First-principles data

restructured clean m-HfO₂(001) after adsorption of 8.5 HBr molecules per nm², 1.05 nm² supercell by r2SCAN+rVV10 (remark: a rebuilt layer, which a real surface needn't reach; from a provisional projection) -> average ICOHP of the H-O bonds for added H coordinated to 1 O -9.00 eV, mean BO(H–O) by ICOBI, added H bonded to 1 O 0.72
α-quartz SiO₂(0001) with 9.7 OH per nm² before adsorption, all in geminal Si(OH)2 pairs, after taking up 4.2 HCl per nm², 1.44 nm² supercell by r2SCAN+rVV10 (remark: from a provisional projection) -> average ICOHP of the H-O bonds for added H coordinated to 1 O -7.95 eV, mean BO(H–O) by ICOBI, added H bonded to 1 O 0.61
MgO(100) slab with 17.0 HF per nm² adsorbed on its originally bare surface, 1.41 nm² supercell by r2SCAN+rVV10 (remark: a rebuilt layer, which a real surface needn't reach; from a provisional projection) -> average ICOHP of the H-O bonds for added H coordinated to 1 O -9.41 eV, mean BO(H–O) by ICOBI, added H bonded to 1 O 0.76
initially clean anatase TiO₂(101) after adsorption of 7.8 HF/nm², 1.16 nm² supercell by r2SCAN+rVV10 (remark: a rebuilt layer, which a real surface needn't reach; from a provisional projection) -> average ICOHP of the H-O bonds for added H coordinated to 1 O -8.76 eV, mean BO(H–O) by ICOBI, added H bonded to 1 O 0.69
initially uncovered monoclinic-phase ZrO₂ (1̄11) facet following adsorption of 1.5 HF per square nanometre, 1.33 nm² supercell by r2SCAN+rVV10 (remark: from a provisional projection) -> average ICOHP of the H-O bonds for added H coordinated to 1 O -9.33 eV, mean BO(H–O) by ICOBI, added H bonded to 1 O 0.80
fluorinated bixbyite In2O3(111), with 3.4 bridging F per nm², after adsorbing 4.5 HF per nm², 1.78 nm² cell by r2SCAN+rVV10 (remark: a rebuilt layer, which a real surface needn't reach; from a provisional projection) -> average ICOHP of the H-O bonds for added H coordinated to 1 O -9.12 eV, mean BO(H–O) by ICOBI, added H bonded to 1 O 0.74
rearranged surface-fluorinated wz-ZnO(101̄0) slab bearing F, with HF adsorbed at an areal density of 0.7 nm⁻², 1.34 nm² supercell by r2SCAN+rVV10 (remark: a rebuilt layer, which a real surface needn't reach; from a provisional projection) -> average ICOHP of the H-O bonds for added H coordinated to 1 O -9.40 eV, mean BO(H–O) by ICOBI, added H bonded to 1 O 0.80
hydroxylated bixbyite Y2O3(111), with 3.1 bridging OH per nm², after adsorbing 2.1 HF per nm², 1.94 nm² cell by r2SCAN+rVV10 (remark: from a provisional projection) -> average ICOHP of the H-O bonds for added H coordinated to 1 O -9.37 eV, mean BO(H–O) by ICOBI, added H bonded to 1 O 0.83
initially pristine α-Al₂O₃(0001) with HF adsorbed at 7.3 nm⁻², 1.37 nm² supercell by r2SCAN+rVV10 (remark: a rebuilt layer, which a real surface needn't reach; from a provisional projection) -> average ICOHP of the H-O bonds for added H coordinated to 1 O -9.14 eV, mean BO(H–O) by ICOBI, added H bonded to 1 O 0.75
hydroxylated rutile SnO2(110), with 4.7 terminal OH and 4.7 bridging OH per nm², after adsorbing 4.7 HF per nm², 1.29 nm² cell by r2SCAN+rVV10 (remark: from a provisional projection; sensitive to the slab's thickness) -> average ICOHP of the H-O bonds for added H coordinated to 1 O -9.23 eV, mean BO(H–O) by ICOBI, added H bonded to 1 O 0.79
rearranged fluorinated β-Ga₂O₃(010) surface (terminal and bridging F) at an adsorbed HF coverage of 2.9 nm⁻², 1.37 nm² supercell by r2SCAN+rVV10 (remark: a rebuilt layer, which a real surface needn't reach; from a provisional projection) -> average ICOHP of the H-O bonds for added H coordinated to 1 O -8.67 eV, mean BO(H–O) by ICOBI, added H bonded to 1 O 0.70